Simulation summary

When monoclinic O₅V₂ (C2/m) is calculated with PET-OMAD-S+D3(BJ) (machine-learned potential), the ΔE (vs. Pmmn phase) is 132.5 meV/atom.